First-principles data

Task: estimate the hybrid DFT (HSE06) result for a C-on-O substitution paired with a Si-on-Zr substitution in monoclinic O2Zr (charge +1, spin 1/2, on the O site with 4 Zr at a mean 2.21 Å, about C1 symmetry, nucleus: O with 1 Si at 1.65 Å and 2 Zr at 2.13 to 2.20 Å, 2.68 Å from the atom with the most spin) (remark: this charge is never the stable one).
Answer: ¹⁷O hyperfine coupling (A_xx + A_yy + A_zz)/3 -4.16 MHz, ¹⁷O dipolar hyperfine coupling T (A∥ = a_iso + 2T) -1.56 MHz, nuclear quadrupole coupling constant of ¹⁷O -3.02 MHz, EFG asymmetry (V_xx − V_yy)/V_zz 0.58, net spin within the atom's Voronoi cell 0.009 electrons and atomic s spin population ρ_s (PAW sphere) 0.001 electrons

Q: What does rev-vdW-DF2 give for the splitting of adsorbed SiH4 into adsorbed SiH3 and one hydrogen adatom on Si-terminated TaSi2(10-12) with silicon predeposited at an areal density of 11.8 atoms/nm² (1.53 nm² cell)?
A: The d_TS(Si-H), breaking bond is 1.72 Å, the magnitude of the TS imaginary frequency with the slab atoms held fixed is 373 1/cm, the net adsorbate charge at the transition state from Bader analysis is -0.18 e and the zero-point vibrational energy correction to the forward reaction barrier is -0.08 eV.

Q: What does r2SCAN+rVV10 give for the reaction GeH4(g) + NH2* → NH(GeH3)* + H2(g) (exchange with a surface group; the two bonds swap partners) at a surface Ga atom on GaN (10-10) surface, otherwise clean (a neighbouring N bears H, 1.32 nm² cell)?
A: The zero-point correction to the activation barrier from an intermediate is -0.14 eV, the difference in zero-point energy between the transition state and the separated reactants is -0.04 eV, the ZPE shift of the initial-state adsorption energy (before reaction) is 0.06 eV and the zero-point vibrational contribution to the energy of reaction, from isolated reactants to isolated products is -0.15 eV.

Q: What does DFT (r2SCAN) give for a Ga atom (bonded to 4 O; 3.27 Å from the defect) at interstitial H (charge -1; as H on metal; nearest metals Zn at 1.6 Å, Ga at 1.7 Å, Zn at 3.0 Å, Ga at 3.2 Å and In at 3.3 Å) in amorphous InGaZnO4 generated with a cooling rate of 3 K/ps (remark: not checked against measurements; a learned potential made the glass; usually not the lowest form at this charge; without the cell's charged background, about 0.2 eV higher per unit of positive charge; with the core hole its sign may differ)?
A: The initial-state ΔBE(Ga 1s) vs. the Ga mean in the defect-free film is 0.06 eV and the initial-state chemical shift of the Ga 1s XPS binding energy from the same atom's defect-free value is 0.32 eV.

Q: What does RPBE//rev-vdW-DF2 give for H2O* → OH* + H* on Ru(10-15) with 2.4 Me-amd per nm² (1.69 nm² cell, Me-amd: N,N'-dimethylacetamidinate)?
A: The activation barrier relative to the adsorbed reactant is 0.54 eV and the activation barrier for the back reaction starting from separately adsorbed products is 0.95 eV.

Task: estimate the HSE06 on r2SCAN geometries result for an O atom (bonded to 1 In and 1 Ga; 3.58 Å from the defect) at an O vacancy with one H 2.9 Å away (charge -1; as H on metal; the missing O was bonded to 4 Ga; the metals nearest to the vacant site are Ga at 1.4 Å, Ga at 1.5 Å, Ga at 2.4 Å, Ga at 3.5 Å and Ga at 3.8 Å) in amorphous In-Ga oxide (In:Ga = 1:5) (remark: such values missed their lab check; a learned potential made the glass; metals trap two of the electrons, and in HSE06 such forms are almost never as stable as charge +1).
Answer: ¹⁷O quadrupole coupling constant (C_Q) 5.28 MHz

Task: estimate the PBE0-D3(BJ) on r2SCAN+rVV10 geometries result for the reaction Si-Si + HBr → Si-Br + H-Si of one molecule with one Si-Si bond in amorphous Si40O70 cell representing SiOₓ at x = 1.75 (at one 2.32 Å bond picked for a low transition state, with the attacked Si bonded to 3 O and 1 Si, and the leaving Si to 3 O and 1 Si at angles of 104°, 114° and 115° to the bond) (remark: the glass is a bond-switching model).
Answer: computed HOMO–LUMO gap at Γ of the initial molecule-free cell 6.54 eV, computed zone-centre energy gap of the cell before the neighbouring molecule reacts 6.53 eV, computed E_g (Γ point, TS) 6.18 eV and computed E_g(Γ) of the product cell 6.21 eV

Q: What does LAK on r2SCAN geometries give for an O atom (bonded to 3 In and 1 Zn; 3.10 Å from the defect) at an O vacancy (charge 0; the missing O was bonded to 2 In, 1 Ga and 1 Zn; nearest metals Ga at 1.6 Å, In at 1.9 Å, Zn at 2.3 Å, In at 2.7 Å and Ga at 3.0 Å) in amorphous In-Ga-Zn oxide (In:Ga:Zn = 1:1:2) (remark: such values missed their lab check; a learned potential made the glass; includes a lasting rearrangement of the glass)?
A: The ¹⁷O quadrupole coupling constant (C_Q) is -2.85 MHz.